Formula  Symmetry  Case  experiment  Theory  Remark  Result
SbSc2  -  film with its surfaces parallel to the (101) planes, about 7 Å thick, with Lu for the outermost Sc  -  DFT-HSE06  -  work function φ 3.29 eV
Ca4MgS5  Immm  -  -  DFT-PBEsol  -  reciprocal of the direction-averaged inverse hole effective mass 0.483 m_e; Hill shear modulus 42.33 GPa; E_VRH 104.0 GPa; Poisson's ratio νH in the Hill approximation 0.229; longitudinal sound velocity vl (polycrystalline) 6.713 km/s; vt (polycrystal) 3.980 km/s
Rh3Sn(111) surface  Pm-3m  6.8 Å film  -  PET-OMAD-S (machine-learned potential)  -  E_surf 1.55 J/m2
Rb2AgNbS4  Fddd  (010) surface, 13.5 Å film  -  DFT-PBEsol  -  IP 4.84 eV
BaMg2S3  Immm  neutral Ba vacancy, 30-atom cell  -  r2SCAN+D3(BJ)-ATM  -  largest atomic spin magnetic moment 0.201 Bohr magnetons
SiTe4Tl2Zn  I-42m  neutral Zn vacancy, 32-atom cell  -  DFT-HSE06  -  theoretical widest band gap in the vicinity of the Fermi level 0.920 eV; theoretical HOMO-LUMO gap 0.000 eV
Cd2MgSTe2(11-20) surface  P3m1  11.0 Å film  -  r2SCAN+D4  -  E_surf 0.37 J/m2
Al8ScV4  I4/mmm  substitutional Si on the Al site (10-fold site), 1 in 16  -  DFT-r2SCAN  -  length of lattice vector a 8.920 Å; cell length c 5.190 Å; avg. dopant–NN distance (10 neighbors) 2.714 Å; relative change in volume per atom -1.225 %
Ga2Mg(0001) surface  P63/mmc  13.6 Å film  -  DFT-HSE06  -  theoretical E_gap 0.00 eV
Sn4S5  I4/m  neutral S vacancy (5-fold site), 36-atom cell, S-rich  -  DFT-HSE06  doubtful: it includes the strain energy of another functional's geometry  formation energy E_f -0.44 eV
2H delafossite silver aluminate  -  substitutional P on the O site, 1 in 16  undoped AgAlO2 (β, cristobalite type): band gap = 2.83 eV  TASK  -  theoretical widest band gap in the vicinity of the Fermi level 0.933 eV; theoretical HOMO-LUMO gap 0.000 eV
Al4CoCuNi2  P4mm  -  -  DFT-PBEsol  -  electronic density of states near the Fermi level (within about 0.4 eV) 0.378 states/eV per atom; spin polarization near the Fermi level 4.38 %; largest atomic spin magnetic moment 0.450 Bohr magnetons
I3MnRb  P63/mmc  substitutional Al on the Mn site, 1 in 6  -  DFT-PBEsol  -  net spin magnetisation per cell 4.002 Bohr magnetons; largest atomic spin magnetic moment 4.248 Bohr magnetons
ordered W0.375Mo0.625  Pmm2  -  -  DFT-HSE06  -  electronic density of states near the Fermi level (within about 0.4 eV) 0.399 states/eV per atom
Ge2PtTi6  P-62m  -  -  DFT-PBEsol  -  V/N 16.0 Å3/atom
Pd2SbZr  P63/mmc  substitutional As on the Sb site, 1 in 8  -  DFT (LDA)  -  electronic density of states near the Fermi level (within about 0.4 eV) 0.568 states/eV per atom